HSE06 hybrid DFT gives Mg₄Ag₆InHg (P2/m) (1:1 superlattice) a density of states within about 0.4 eV of the Fermi level of 0.212 states/eV per atom.
r2SCAN meta-GGA predicts that MoPd₂ (I4/mmm) has a density of states within about 0.4 eV of the Fermi level of 0.715 states/eV per atom, a shear modulus (Hill average) of 95.38 GPa, a Young's modulus (Hill average) of 249.6 GPa, an elastic constant C11 of 397.8 GPa, an elastic constant C12 of 98.09 GPa and an elastic constant C13 of 160.7 GPa.
r²SCAN+SOC gives WBC (P2/c) (2:2 superlattice) a density of states within about 0.4 eV of the Fermi level of 0.320 states/eV per atom.
HSE06 hybrid DFT gives Ti₂GaC MAX phase (P6₃/mmc) a density of states within about 0.4 eV of the Fermi level of 0.268 states/eV per atom.
HSE06 hybrid DFT predicts that Zr₂TeSe (Pmc2₁) (1:1 superlattice) has a density of states within about 0.4 eV of the Fermi level of 0.291 states/eV per atom.
DFT-LDA gives CuAuS2F2 (P2/m) (1 + 1 superlattice) a density of states within about 0.4 eV of the Fermi level of 0.482 states/eV per atom.
r2SCAN meta-GGA predicts that IrIn2Sn2 (P4/nbm) (2 + 2 superlattice) has a density of states within about 0.4 eV of the Fermi level of 0.426 states/eV per atom.
DFT (PBEsol) gives Ta8MnFeP2 (P422) (1 + 1 superlattice) a density of states within about 0.4 eV of the Fermi level of 0.885 states/eV per atom, a spin polarisation near the Fermi level of -4.15 % and a largest spin moment on one atom of 0.622 μB.
DFT-LDA predicts that Co₂GaGe (Fm3̄m) has a density of states within about 0.4 eV of the Fermi level of 0.652 states/eV per atom, a spin polarisation near the Fermi level of 0.09 % and a largest spin moment on one atom of 0.565 μB.
r2SCAN meta-GGA predicts that ScZrP2 (R-3m) has a density of states within about 0.4 eV of the Fermi level of 0.353 states/eV per atom.
WC predicts that PdPtSi (P4/mmm) (2:2 superlattice) has a density of states within about 0.4 eV of the Fermi level of 0.330 states/eV per atom.
DFT-LDA gives VPdPt (Pmmm) (1 + 1 superlattice) a density of states within about 0.4 eV of the Fermi level of 0.746 states/eV per atom.
DFT (PBEsol) predicts that YGe₃ (Cmcm) has a density of states within about 0.4 eV of the Fermi level of 0.323 states/eV per atom.
r2SCAN meta-GGA predicts that UCuSn (P6₃/mmc) has a density of states within about 0.4 eV of the Fermi level of 0.879 states/eV per atom, a spin polarisation near the Fermi level of 38.37 % and a largest spin moment on one atom of 2.504 μB.
DFT (PBEsol) gives HgGeSb₂ (I4̄2d) a density of states within about 0.4 eV of the Fermi level of 0.129 states/eV per atom.
rVV10 predicts that Zr₂MoWSe₈ (Pm) (1:1 superlattice) has a density of states within about 0.4 eV of the Fermi level of 0.601 states/eV per atom.